surface reaction CCC_ads → C2_ads + C_ads over Mo(321) | RPBE//rev-vdW-DF2 (remark: not checked against measurements) | reaction energy (each species adsorbed separately): -0.48 eV
dissociation of adsorbed CH3CH(CH3)CH(CH3)CH3 into adsorbed CH3CH(CH3)C(CH3)CH3 and H on Ru(10-15) | optB88-vdW//rev-vdW-DF2 (remark: not checked against measurements) | reaction energy (each species adsorbed separately): -0.17 eV